Computed values

alpha-quartz SiO2 (P3221, No. 154), F(i)–F(i) center by DFT-HSE06 (remark: F_i can rearrange into a lower defect) -> binding energy (positive if they attract) (Fermi level at mid-gap) -0.39 eV, binding energy (positive if they attract) (Fermi level at the conduction band's bottom) -0.39 eV
ordered Hf0.5Zr0.5O2 (Pc, No. 7), V(Hf)–F(O) center, atomically ordered alloy by DFT-r2SCAN (remark: F_O–v_Hf(+1) can rearrange into a lower defect; the host may rearrange around F_O–v_Hf(+1); F_O–v_Hf can rearrange into a lower defect; v_Hf(0) can rearrange into a lower defect; the host may rearrange around v_Hf(0); v_Hf can rearrange into a lower defect) -> binding energy (positive if they attract) (F_O(+1) + v_Hf(0) → F_O–v_Hf(+1)) 0.53 eV
InGaZnO4 (P2/m, No. 10), V(In)–Al(Ga) center, atomically ordered alloy by PBE0 (remark: Al_Ga–v_In(-2) can rearrange into a lower defect; Al_Ga–v_In can rearrange into a lower defect) -> binding energy (positive if they attract) (Al_Ga(0) + v_In(-2) → Al_Ga–v_In(-2)) 0.02 eV
wurtzite GaN (P63mc), P on N's site next to a vacancy of Ga by DFT-HSE06 (remark: P_N–v_Ga(0) can rearrange into a lower defect; P_N–v_Ga can rearrange into a lower defect) -> binding energy (positive if they attract) (P_N(0) + v_Ga(0) → P_N–v_Ga(0)) 2.31 eV
beta-Si3N4, Si(N)–O(N) center by DFT-HSE06 -> binding energy (positive if they attract) (Fermi level at the valence band's top) -0.90 eV, binding energy (positive if they attract) (Fermi level at mid-gap) 0.04 eV
diamond cubic Si (Fd-3m, No. 227), S(Si)–P(Si) center by DFT-r2SCAN -> binding energy (positive if they attract) (P_Si(+1) + S_Si(0) → P_Si–S_Si(+1)) 1.05 eV
4H-SiC (P63mc), Si on C's site next to interstitial F by DFT-HSE06 -> binding energy (positive if they attract) (Fermi level at the valence band's top) 2.43 eV, binding energy (positive if they attract) (Fermi level at mid-gap) 0.29 eV, binding energy (positive if they attract) (Fermi level at the conduction band's bottom) 0.29 eV, binding energy (positive if they attract) (between neutral defects) 1.50 eV
sinoite (Si2N2O), V(Si)–F(O) center by DFT-HSE06 (remark: the host may rearrange around F_O–v_Si(0); the host may rearrange around F_O(0); v_Si can rearrange into a lower defect) -> binding energy (positive if they attract) (between neutral defects) 5.50 eV